Simulation summary

CsMoO3(IO3) (Pna21) | r²SCAN (remark: signs depend on the cell's orientation) | piezoelectric stress coefficient (e15) 0.45 C/m² | piezoelectric stress coefficient (e24) 0.64 C/m² | piezoelectric stress coefficient (e31) 0.13 C/m² | piezoelectric stress coefficient (e32) 0.17 C/m² | piezoelectric stress coefficient (e33) 2.49 C/m²